1. CaGa2As2 in R-3m, -1% uniaxial strain along [11-20]: PET-OMAD-S (machine-learned potential) (remark: without LO-TO splitting) top optical phonon 272 cm⁻¹
2. RhCuAl2 in P4/mmm: r²SCAN density of states within about 0.2 eV of the Fermi level 0.288 states/eV per atom, mean Fermi velocity 7.534 10⁵ m/s
3. CuInAsCl in I212121, +3.6% biaxial strain in the (001) plane: GGA-PBEsol longest distance from Cu to its first shell of neighbours 2.467 Å, strain normal to the (001) plane -5.591 %
4. tetragonal ordered Zr0.5Hf0.5O2 in P-4m2: GW (G0W0 from PBEsol) calculated band gap 6.00 eV
5. tetragonal ordered In0.8Al0.2Sb in I-4: GGA-PBE volume 35.1 Å³ per atom
6. TaNbO5 in Pmm2, +0.5% uniaxial strain along [001]: SevenNet-0+D3(BJ) (machine-learned potential) (remark: doubtful) energy relative to the unstrained cell 0.277 meV/atom, uniaxial stress, positive in tension 1.404 GPa
7. rhombohedral Sc6GaN7 in R-3m: LDA energy of formation -2.11 eV per atom
8. orthorhombic TaW3 in Ama2: GGA-PBE volume 16.9 Å³ per atom
9. cubic Ag3CdNiSe4 in P-43m, antiferromagnetic order between adjacent (111) planes: GGA-PBE density of states within about 0.4 eV of the Fermi level 0.727 states/eV per atom, largest spin moment on one atom 0.723 μB
10. ZrO2 in Pca21: HSE06@PBE calculated band gap 5.90 eV [experimental value: ZrO2 (phase not stated): band gap 5.8 eV]
11. LaScAl2O6 in P4/mmm: LDA mean electron mass 0.72 electron masses
12. ScGaN2 in P3m1, on the lattice of InGaN2: PET-MAD-S 1.6 (machine-learned potential) shear modulus (Hill average) 62.35 GPa, Young's modulus (Hill average) 161.2 GPa, elastic constant C11 230.2 GPa, elastic constant C12 85.28 GPa, elastic constant C13 79.92 GPa, elastic constant C33 216.3 GPa
13. wurtzite cadmium monosulfide: HSE06@PBE calculated smallest direct gap 1.987 eV [experimental value: band gap 2.42 eV (wurtzite, at Γ)]
14. tetragonal Y4Co3Ga16 in P4/mmm: GGA-PBE net moment 0.00 μB per atom
15. rhombohedral SiRu in R-3m: PW91 density of states within about 0.2 eV of the Fermi level 0.569 states/eV per atom, mean Fermi velocity 5.973 10⁵ m/s
16. orthorhombic Cs3Fe2O4 in Cmcm: PBE+U energy of formation -1.54 eV per atom
17. orthorhombic CsTiTeSe in Pmm2: optB88-vdW density of states within about 0.2 eV of the Fermi level 0.735 states/eV per atom, mean Fermi velocity 1.267 10⁵ m/s, spin polarisation near the Fermi level 95.20 %, largest spin moment on one atom 0.922 μB
18. YNi2B2C in I4/mmm: GGA-PBEsol energy of formation -0.56 eV per atom
19. trigonal MnTaPSb in P3m1, pressurized to 2 GPa: r²SCAN+rVV10 density of states within about 0.2 eV of the Fermi level 0.440 states/eV per atom, mean Fermi velocity 3.139 10⁵ m/s, spin polarisation near the Fermi level -36.89 %, largest spin moment on one atom 2.564 μB
20. rhombohedral PbZn4S4Se in R3m: GGA-PBEsol density 5.052 g/cm³, mean distance to the nearest neighbour 2.387 Å, lattice constant a 3.880 Å, lattice constant c 51.13 Å, mean distance from the Pb site to its 4 nearest neighbours 2.801 Å
21. orthorhombic HfCoNiSi2 in F222, chemically ordered, I-4m2: GGA-PBE density of states within about 0.4 eV of the Fermi level 0.603 states/eV per atom, spin polarisation near the Fermi level -1.09 %, largest spin moment on one atom 0.525 μB
22. orthorhombic ordered Sn0.5Ge0.5Se in Cmc2_1: GLLB-SC calculated band gap 0.41 eV
23. rhombohedral moly disulfide: GGA-PBE calculated smallest direct gap 1.794 eV
24. monoclinic ordered InTe0.5Se0.5 in Cm, -2.4% isotropic strain within the (001) plane: PBE+D3(BJ) mean electron mass 0.09 electron masses